DFT results

ferroelectric orthorhombic hafnium oxide, N on the O site ($\mathrm{N_{O}}$), on the O site with 4 Hf neighbours at a mean 2.18 Å, net spin 0 μB at charge +7 and 1 μB at charge +6
functional: r2SCAN
remark: it has rearranged away from the named sites; one charge is never the lowest (negative U); an unsure charge correction; one vibration describes it poorly; a lower structure may be missing; such barriers missed their lab check, and real ones can be far lower
E$_b$,p (classical, CC diagram, q = +6 before capture): 0.67 eV